Calculated properties

## theta-Al2O3 in C2/m, Mg on Al's site, charge 0, spin 1/2, on the Al site with 6 O at a mean 1.93 Å, about C1 symmetry, nucleus: Al with 6 O at 1.87 to 1.96 Å, 1.96 Å from the atom with the most spin
HSE06 results
remark: HSE06, which gave the structure, may spread the hole too far; the isotropic part lacks core polarization
principal ²⁷Al hyperfine coupling of smallest magnitude: -13.2 MHz
intermediate-magnitude principal value of the ²⁷Al hyperfine tensor: -16.3 MHz
largest-magnitude principal value of the ²⁷Al hyperfine tensor: -16.4 MHz